Calculated properties

According to HSE06 hybrid DFT, a substitutional Hg impurity at the Hf site (Hg<sub>Hf</sub>) in monoclinic HfO<sub>2</sub> (P2<sub>1</sub>/c) (charge -1, spin 1/2, about C1 symmetry, nucleus: O with 3 Hf at 2.13 to 2.20 Å and 1 Hg at 2.36 Å, 2.66 Å from the atom with the most spin) has a ¹⁷O isotropic hyperfine coupling constant of -19.5 MHz, a ¹⁷O dipolar hyperfine coupling T (A∥ = a<sub>iso</sub> + 2T) of -14.8 MHz, a ¹⁷O nuclear quadrupole coupling e²Qq/h of -1.99 MHz, an asymmetry parameter of the electric-field-gradient (EFG) tensor of 0.28, a net spin within the atom's Voronoi cell of 0.086 electrons and a spin-up minus spin-down s occupation in the atom's PAW sphere of 0.003 electrons.